First-principles data

Task: estimate the B3LYP-D4/C-PCM result for the second transition state in the aqueous cleavage of the Sn-O bond of Sn(OH)3-OIn(OH)2(H2O) (a cluster model of an oxide of In, Ga, Zn or Sn, such as IGZO or ITO) by oxalic acid (3 further explicit waters, etchant at 1 mol/L, a path on which the metal first binds the new group; at this point: Sn-O breaks and H transfer).
Answer: internuclear distance of the scissile Sn–O bond to the leaving group 2.988 Å and imaginary-mode frequency νi (magnitude) 125 cm-1